## Cd1 Mg1 S2 in R-3m
DFT-r2SCAN results
formation energy: -1.2 eV/atom

## Ag1 Al1 F6 K1 Rb1 in F-43m
DFT-PBEsol results
formation energy: -2.8 eV/atom

## TiS2 (titanium disulfide) in P-3m1
optB88-vdW results
formation energy: -1.6 eV/atom
experiment: formation enthalpy = -407.1 kJ/mol (298 K)

## Ge2BiSb3Te8 in Cm
PW91 results
remark: doubtful: it includes the strain energy of another functional's geometry
formation energy: 0.0 eV/atom